Relaxed structures from a DFT study of Cl on Se's site next to Li on Zn's site in ZnSe (F-43m)

They can include metastable forms, forms that only their symmetry keeps from distorting, and reference structures, such as a clean host or a free molecule. Many lattices were held, and may come from another functional. Learned potentials proposed many of the starting structures, and made any amorphous part.

A supercell with the defect (1 Cl, 1 Li, 107 Se and 107 Zn atoms), relaxed in r2SCAN:
216
Lattice="0 16.9995 0 -16.9995 0 0 0 0 16.9995" pbc="T T T"
Zn -14.2 2.799 0.03
Zn -8.504 2.83 -0.002
Zn -11.337 5.663 0.001
Zn -5.669 5.67 -0.001
Zn -14.169 8.496 -0.001
Zn -11.329 11.33 -0.001
Zn -0.002 11.321 0.003
Zn -5.679 16.996 0.002
Li -0.097 16.905 0.094
Se -15.604 1.393 1.41
Se -9.921 1.419 1.414
Se -4.237 1.42 1.391
Se -12.752 4.247 1.41
Se -7.081 4.247 1.415
Se -1.415 4.246 1.415
Se -15.581 7.079 1.414
Se -9.916 7.083 1.416
Se -4.249 7.082 1.418
Se -12.752 9.919 1.415
Se -7.085 9.914 1.42
Se -1.415 9.906 1.415
Se -4.258 12.741 1.436
Se -15.58 12.764 1.391
Se -9.917 12.75 1.418
Se -12.753 15.584 1.415
Se -7.093 15.585 1.415
Cl -1.517 15.483 1.514
Zn -8.511 0.007 2.832
Zn -14.162 0.056 2.796
Zn -16.942 2.835 2.794
Zn -11.341 2.841 2.831
Zn -5.659 2.835 2.827
Zn -14.159 5.659 2.831
Zn -8.5 5.666 2.832
Zn -2.824 5.657 2.825
Zn -16.992 8.489 2.832
Zn -11.334 8.5 2.831
Zn -5.668 8.495 2.832
Zn -14.165 11.341 2.827
Zn -8.504 11.332 2.832
Zn -2.83 11.302 2.832
Zn -11.341 14.175 2.825
Zn -5.697 14.169 2.831
Zn -2.938 0.097 2.938
Zn -16.905 14.068 2.932
Se -7.079 1.417 4.245
Se -1.391 1.42 4.236
Se -4.243 4.247 4.244
Se -9.915 4.25 4.249
Se -12.749 7.085 4.249
Se -1.417 7.083 4.249
Se -15.583 9.921 4.245
Se -12.753 12.757 4.244
Se -15.581 15.609 4.236
Se -9.916 15.582 4.25
Se -12.739 1.417 4.258
Se -15.582 4.26 4.257
Se -7.082 7.082 4.25
Se -9.917 9.917 4.25
Se -4.252 9.913 4.252
Se -7.086 12.747 4.252
Se -1.434 12.743 4.257
Se -4.257 15.564 4.259
Zn -11.329 0.001 5.67
Zn -5.677 0.004 5.678
Zn -0.003 -0.001 5.679
Zn -14.161 2.838 5.66
Zn -8.499 2.834 5.666
Zn -2.826 2.836 5.659
Zn -16.998 5.671 5.669
Zn -11.336 5.664 5.664
Zn -5.663 5.662 5.664
Zn -14.166 8.501 5.665
Zn -8.501 8.498 5.669
Zn -2.831 8.495 5.668
Zn -16.995 11.324 5.676
Zn -11.338 11.336 5.663
Zn -5.666 11.333 5.666
Zn -14.166 14.173 5.658
Zn -8.504 14.168 5.668
Zn -2.829 14.168 5.699
Se -15.581 1.418 7.079
Se -9.912 1.418 7.084
Se -4.245 1.417 7.079
Se -1.415 4.248 7.081
Se -12.749 4.251 7.084
Se -7.082 4.251 7.082
Se -15.581 7.088 7.083
Se -9.916 7.083 7.082
Se -4.25 7.082 7.082
Se -12.749 9.918 7.081
Se -7.082 9.917 7.082
Se -1.418 9.915 7.084
Se -9.917 12.749 7.082
Se -4.252 12.747 7.086
Se -15.583 12.755 7.078
Se -12.752 15.584 7.081
Se -7.085 15.581 7.086
Se -1.414 15.586 7.094
Zn -14.169 0.001 8.504
Zn -8.503 0.002 8.503
Zn -2.833 0.007 8.511
Zn -16.998 2.83 8.504
Zn -11.333 2.833 8.501
Zn -5.666 2.834 8.499
Zn -14.167 5.666 8.501
Zn -8.5 5.669 8.5
Zn -2.831 5.666 8.5
Zn -16.997 8.497 8.502
Zn -11.331 8.5 8.5
Zn -5.669 8.499 8.501
Zn -14.166 11.334 8.499
Zn -8.501 11.33 8.501
Zn -2.831 11.331 8.504
Zn -16.993 14.167 8.511
Zn -11.334 14.168 8.5
Zn -5.668 14.168 8.504
Se -12.751 1.418 9.917
Se -7.084 1.418 9.912
Se -1.414 1.419 9.921
Se -15.581 4.248 9.918
Se -9.916 4.251 9.916
Se -4.249 4.251 9.914
Se -12.748 7.084 9.916
Se -7.082 7.083 9.916
Se -1.415 7.083 9.916
Se -15.581 9.915 9.912
Se -9.916 9.917 9.916
Se -4.25 9.917 9.917
Se -7.082 12.749 9.917
Se -12.749 12.75 9.914
Se -1.418 12.75 9.917
Se -15.581 15.585 9.921
Se -9.916 15.584 9.916
Se -4.25 15.582 9.917
Zn -16.996 0.004 11.344
Zn -11.337 -0.001 11.337
Zn -5.67 0.001 11.329
Zn -14.174 2.825 11.348
Zn -8.502 2.833 11.333
Zn -2.831 2.841 11.341
Zn -11.337 5.663 11.337
Zn -5.664 5.664 11.335
Zn -0.001 5.663 11.337
Zn -14.167 8.498 11.333
Zn -8.5 8.499 11.33
Zn -2.831 8.499 11.334
Zn -11.336 11.335 11.335
Zn -5.664 11.335 11.337
Zn 0.002 11.33 11.328
Zn -14.159 14.168 11.341
Zn -8.5 14.168 11.334
Zn -2.826 14.174 11.341
Se -4.259 1.418 12.739
Se -7.085 4.251 12.749
Se -9.916 7.084 12.749
Se -4.249 7.085 12.749
Se -12.749 9.915 12.749
Se -7.082 9.918 12.749
Se -15.582 12.741 12.739
Se -9.915 12.75 12.749
Se -15.584 1.414 12.761
Se -9.918 1.418 12.751
Se -12.75 4.249 12.751
Se -1.41 4.247 12.752
Se -15.581 7.082 12.751
Se -1.415 9.918 12.752
Se -4.244 12.755 12.752
Se -12.753 15.589 12.752
Se -7.081 15.584 12.752
Se -1.416 15.585 12.753
Zn -8.504 0.002 14.169
Zn -2.797 0.057 14.163
Zn -11.349 2.825 14.174
Zn -5.66 2.838 14.162
Zn -0.029 2.799 14.199
Zn -14.173 5.651 14.174
Zn -8.502 5.666 14.167
Zn -2.831 5.658 14.159
Zn -16.998 8.495 14.169
Zn -11.333 8.498 14.167
Zn -5.666 8.5 14.166
Zn -14.161 11.339 14.162
Zn -8.5 11.333 14.165
Zn -2.828 11.339 14.164
Zn -16.945 14.203 14.162
Zn -11.341 14.168 14.159
Zn -5.66 14.171 14.164
Zn -14.201 16.968 14.201
Se -12.762 1.413 15.584
Se -7.08 1.417 15.582
Se -1.411 1.395 15.603
Se -15.584 4.238 15.584
Se -9.918 4.248 15.581
Se -4.258 4.26 15.582
Se -12.751 7.082 15.581
Se -7.084 7.087 15.582
Se -1.414 7.078 15.581
Se -15.582 9.92 15.582
Se -9.912 9.915 15.582
Se -4.245 9.92 15.583
Se -12.74 12.742 15.582
Se -7.079 12.754 15.583
Se -1.392 12.762 15.579
Se -15.607 15.588 15.605
Se -9.921 15.585 15.58
Se -4.237 15.607 15.579
Zn -2.795 2.836 16.943
Zn -2.938 14.061 16.902
Zn -14.164 14.204 16.943
Zn -11.345 0.004 16.995
Zn -16.995 5.654 16.995
Zn -8.503 8.497 16.998
Zn -2.832 8.488 16.993
Zn -5.678 11.321 16.996
Zn -8.511 14.167 16.993
